First-principles data

We ran r2SCAN+rVV10 on CuS2O5 (C2/c) and found that its volume per atom is 13.4 Å³ per atom. When NbFeGe (Amm2) is calculated with r2SCAN, the occupation n_4p per Ge atom is 3.1 and the Ge 4p-band center vs. EF (occupied states) is -4.12 eV. We ran r2SCAN on SrCaPt10 (Pmmm) and found that its shear elastic modulus is 76.5 GPa, its modulus of elasticity in tension is 201 GPa, its Poisson ratio is 0.31, its D_calc is 15.6 g cm⁻³, its bulk modulus B is 177 GPa and its universal anisotropy index A^U is 0.18. When Li3GaB2O6 (P-1) is calculated with r2SCAN, the EFG Vzz (Ga) is -5.52 ×10²¹ V/m², the EFG asymmetry parameter η at the Ga site is 0.92, the Ga NQCC (absolute value) is 22.8 MHz and the max. NQR freq. (Ga) is 12.9 MHz. When Sc2GeSe4 (Fd-3m) is calculated with r2SCAN with spin–orbit coupling, the SOC-induced valence-band spin splitting is 0.00 meV, the spin-splitting coefficient αVB is 0.00 eV Å, the magnitude of the conduction-band spin splitting is 0.00 meV and the CB spin-splitting coefficient α is 0.00 eV Å. When In6Pd6Ca (Immm) is calculated with r2SCAN, the unscreened Drude plasma energy is 4.48 eV, the unscreened plasma energy (minimum over polarisation directions) is 3.45 eV, the ħω of the lowest plasmon is 11.62 eV, the negative of the ratio of the real to the imaginary part of the permittivity at 633 nm is 0.48, the solar absorptance αs (opaque) is 34 % and the daylight transmission at 10 nm thickness is 29 %. When ZnCsF3 (P63/mmc) is calculated with r2SCAN, the density of states effective mass for electrons is 0.51 mₑ, the effective conduction band density of states (300 K) is 9.1e+18 cm^-3, the energy difference between the first and second conduction bands is 2.69 eV, the effective mass (holes) is 8.3 mₑ, the valence-band density-of-states effective mass is 14 mₑ and the Nv at room temperature is 1.3e+21 cm^-3. When SrGeV2O8 (P-3) is calculated with r2SCAN shifted to the HSE06 gap, the no(589 nm) is 1.99 and the refractive index nc at 589 nm is 2.05. When Rb3Cs2F5 (C2/m) is calculated with HSE06, the theoretical Eg (direct) is 7.24 eV and the theoretical band gap with SOC is 7.16 eV. When NiMoB2 (P21/m) is calculated with r2SCAN, the formation energy is -0.36 eV per atom. When Sr2FeIr (R3m) is calculated with r2SCAN+rVV10, the mean Bader atomic volume of strontium is 34.4 Å^3, the mean Bader atomic volume of iron is 20.6 Å^3 and the mean Bader atomic volume of iridium is 35.3 Å^3. When Zn2Rh7Ba3 (R-3m) is calculated with r2SCAN, the volume per atom is 19.0 Å³ per atom. We ran r2SCAN on ThPtRa2O6 (Fm-3m) and found that its theoretical VBM–CBM gap is 2.61 eV. When Ca2Mg4Zn3 (C2/m) is calculated with r2SCAN, the interband imaginary permittivity ε″ at 0.5 eV is 70, the interband imaginary permittivity ε″ at 0.75 eV is 57, the interband imaginary permittivity ε″ at 1 eV is 55, the interband imaginary permittivity ε″ at 1.25 eV is 46, the interband imaginary permittivity ε″ at 1.5 eV is 39 and the interband imaginary permittivity ε″ at 2 eV is 18. When Co2Ca3Ge7 (Cmmm) is calculated with r2SCAN, the real relative permittivity (n² − k²) at 633 nm is -0.21 and the imaginary part of the relative permittivity at 633 nm is 15. We ran r2SCAN on skutterudite Sn3Ir2S3 (R-3) and found that its density of states effective mass for electrons is 3.2 mₑ, its effective conduction band density of states (300 K) is 1.5e+20 cm^-3, its energy difference between the first and second conduction bands is 0.00 eV, its effective mass (holes) is 0.19 mₑ, its valence-band density-of-states effective mass is 0.18 mₑ and its Nv at room temperature is 1.9e+18 cm^-3.